{"compound": "intermetallic SrMgAg₅", "space_group": "I-4m2", "system": "(001) plane strained biaxially by +1%", "method": "AM05", "density of states within about 0.2 eV of the Fermi level [states/eV per atom]": 0.387}
{"compound": "barium iron iridium germanide (Ba₂FeIr₄Ge₃)", "space_group": "P-4m2", "method": "r²SCAN", "density of states within about 0.2 eV of the Fermi level [states/eV per atom]": 0.460, "spin polarisation near the Fermi level [%]": -20.77, "largest spin moment on one atom [μB]": 3.304}
{"compound": "Co2PtCu4", "space_group": "P1", "method": "PBEsol", "density of states within about 0.2 eV of the Fermi level [states/eV per atom]": 0.837, "spin polarisation near the Fermi level [%]": -61.46, "largest spin moment on one atom [μB]": 1.611}
{"compound": "intermetallic Co₂Al₃", "space_group": "P-3m1", "method": "WC", "density of states within about 0.2 eV of the Fermi level [states/eV per atom]": 0.781}
{"compound": "europium cobalt ruthenium silicide (Eu₂Co₃RuSi₄)", "space_group": "C222", "system": "ε_[010] = +1%, uniaxial", "method": "PBEsol", "density of states within about 0.2 eV of the Fermi level [states/eV per atom]": 1.166, "spin polarisation near the Fermi level [%]": 62.39, "largest spin moment on one atom [μB]": 6.606, "energy relative to the unstrained cell [meV/atom]": 0.652, "uniaxial stress, positive in tension [GPa]": 1.393}
{"compound": "Ni₂Nb₃Si₃Ge", "space_group": "Cm", "method": "r2SCAN-L", "density of states within about 0.2 eV of the Fermi level [states/eV per atom]": 0.516}
{"compound": "indium aluminum phosphide (In₂AlP₃)", "space_group": "C2/m", "system": "+2.25% biaxial (001) strain at constant perpendicular cell length", "method": "WC", "density of states within about 0.2 eV of the Fermi level [states/eV per atom]": 0.325, "mean in-plane stress, positive in tension [GPa]": 3.591}
{"compound": "ruthenium boride (RuB)", "space_group": "P-6m2", "system": "P = 3 GPa", "method": "HSE12s", "density of states within about 0.2 eV of the Fermi level [states/eV per atom]": 0.195, "mean Fermi velocity [10⁵ m/s]": 9.321}
{"compound": "intermetallic Ba₂Pt₃HgSn₄", "space_group": "P-4m2", "method": "HSE06", "remark": "doubtful", "density of states within about 0.2 eV of the Fermi level [states/eV per atom]": 0.351}
{"compound": "barium scandium iron oxide (BaSc₂FeO₆)", "space_group": "R-3", "method": "r²SCAN", "remark": "doubtful", "density of states within about 0.2 eV of the Fermi level [states/eV per atom]": 0.455, "spin polarisation near the Fermi level [%]": 100}
{"compound": "Sm₄SbSe₃", "space_group": "I4/mmm", "system": "(001) plane strained biaxially by -3%", "method": "PBEsol", "density of states within about 0.2 eV of the Fermi level [states/eV per atom]": 4.653, "spin polarisation near the Fermi level [%]": 98.33, "largest spin moment on one atom [μB]": 5.571, "energy relative to the unstrained cell [meV/atom]": 24.58, "mean in-plane stress, positive in tension [GPa]": -5.250}
{"compound": "Mo₂TaS₃Se₃", "space_group": "Cm", "system": "(001) plane strained biaxially by +0.5%", "method": "r2SCAN+D3(BJ)", "density of states within about 0.2 eV of the Fermi level [states/eV per atom]": 0.319, "energy relative to the unstrained cell [meV/atom]": 0.281, "mean in-plane stress, positive in tension [GPa]": 0.626}
{"compound": "intermetallic Nb₄Mo₃Ni₂", "space_group": "P-3m1", "method": "r2SCAN+SOC", "density of states within about 0.2 eV of the Fermi level [states/eV per atom]": 1.060}
{"compound": "intermetallic Zn₈Ag", "space_group": "I4/mmm", "method": "MGGAC", "density of states within about 0.2 eV of the Fermi level [states/eV per atom]": 0.334}
{"compound": "intermetallic Rh₃Ni₂", "space_group": "R-3m", "method": "r²SCAN", "density of states within about 0.2 eV of the Fermi level [states/eV per atom]": 1.324, "spin polarisation near the Fermi level [%]": -19.94, "largest spin moment on one atom [μB]": 0.874}
{"compound": "Cu5Al2", "space_group": "I4/mmm", "system": "at 2.5 GPa", "method": "LDA", "density of states within about 0.2 eV of the Fermi level [states/eV per atom]": 0.253}